Crystal & Symmetry & Functional & Result \\
\hline
Cs$_{2}$Hg$_{3}$I$_{8}$ & Cm & r²SCAN+rVV10 & calculated least direct gap with spin-orbit coupling 1.77 eV \\
Fe$_{3}$Pt$_{5}$ & Cmmm & DFT-r2SCAN & bulk modulus 230 GPa \\
VFeBeAl & F$\bar{4}$3m & r²SCAN shifted to the HSE06 gap & refractive index at long wavelengths 6.12; electronic permittivity 37.5; refractive index at 589 nm 3.81; onset of direct absorption at 1 per μm 1.00 eV; calculated onset above band gap 0.27 eV; onset of direct absorption at 10 per μm 1.04 eV \\
CdSnSbP & Cc & r²SCAN+rVV10 & gap slope with pressure 87.5 meV/GPa; calculated gap slope with log volume -4.78 eV; calculated least direct gap slope with log volume -4.78 eV; hydrostatic bulk modulus 54.7 GPa \\
ScZr$_{2}$Ir$_{3}$ & P$\bar{3}$m1 & DFT-r2SCAN & absorption of a small sphere in water (400 to 700 nm) 17 μm²/μm³; absorption of a small sphere in water (700 to 1350 nm) 6.9 μm²/μm³ \\
ZrTaSe$_{4}$ & C2/m & r²SCAN+rVV10 & nearest neighbours (Ta–Se) 2.60 Å; nearest neighbours (Zr–Se) 2.67 Å \\
Er$_{3}$Pd$_{8}$Sb$_{4}$ & Fm$\bar{3}$m & DFT-r2SCAN & colour CIELAB (L*) 71; colour CIELAB (a*) 4; colour CIELAB (b*) 2; colour CIELAB (C*) 4 \\
Sn$_{6}$TeSe$_{2}$S$_{3}$ & C2/m & r²SCAN+rVV10 & electrons per atom (filled shells, Sn 5s) 1.8; band centre from the Fermi level (filled shells, Sn 5s) -6.36 eV; electrons per atom (filled shells, Sn 5p) 1.8; electrons per atom (filled shells, Te 5s) 1.8; band centre from the Fermi level (filled shells, Te 5s) -11.75 eV; electrons per atom (filled shells, Te 5p) 4.3 \\
CsGaVF$_{6}$ & P312 & r²SCAN+U & volume 18 Å³/atom \\
LiZr$_{3}$In$_{4}$ & P4/mmm & DFT-r2SCAN & interband ε2 (0.5 eV) 20; interband ε2 (0.75 eV) 26; interband ε2 (1 eV) 23; interband ε2 (1.25 eV) 22; interband ε2 (1.5 eV) 22; interband ε2 (2 eV) 19 \\
C$_{7}$H$_{11}$NO$_{5}$ & P$\bar{1}$ & r²SCAN+rVV10 & energy of formation -0.5 eV/atom \\
Ti$_{2}$Co$_{3}$Ge & P6$_{3}$/mmc & DFT-r2SCAN & plasma frequency 2.87 eV; rms Fermi velocity 2.10 ×10⁵ m/s; resistivity times mean free path 13.6 ×10⁻¹⁶ Ω m²; lowest plasma frequency 2.55 eV; highest plasma frequency 3.42 eV; resistivity times mean free path along best axis 9.90 ×10⁻¹⁶ Ω m² \\
CaSnS$_{2}$ & P2$_{1}$/m & r²SCAN+rVV10 & gap slope with pressure -31.2 meV/GPa; calculated gap slope with log volume 1.48 eV; calculated least direct gap slope with log volume 1.46 eV; hydrostatic bulk modulus 47.5 GPa \\
C$_{16}$H$_{14}$Cu$_{2}$I$_{2}$N$_{4}$S$_{2}$ & P2$_{1}$/c & r²SCAN+rVV10 & volume 12 Å³/atom \\
Sc4AuPSe2 & P2/m & DFT-r2SCAN & plasma frequency 2.77 eV; rms Fermi velocity 3.35 ×10⁵ m/s; resistivity times mean free path 22.7 ×10⁻¹⁶ Ω m²; lowest plasma frequency 2.59 eV; highest plasma frequency 2.97 eV; resistivity times mean free path along best axis 20.5 ×10⁻¹⁶ Ω m² \\
La$_{2}$CuZnAs$_{2}$O$_{2}$ & P$\bar{4}$m2 & DFT-r2SCAN & electrons per atom (filled shells, La 5d) 1.4; band centre from the Fermi level (filled shells, La 5d) -3.73 eV; electrons per atom (filled shells, La 4f) 0.2; band centre from the Fermi level (filled shells, La 4f) -2.75 eV; electrons per atom (filled shells, Cu 3d) 9.7; band centre from the Fermi level (filled shells, Cu 3d) -2.69 eV \\